spinel-type K2Hg(CN)4 was studied in SCAN, where its effective isotropic shear modulus μ equals 2.85 GPa, its Young's modulus (isotropic average) equals 8.13 GPa, its isotropic Poisson ratio ν equals 0.425, its C11 equals 22.7 GPa, its C12 equals 15.7 GPa and its C13 equals 15.7 GPa.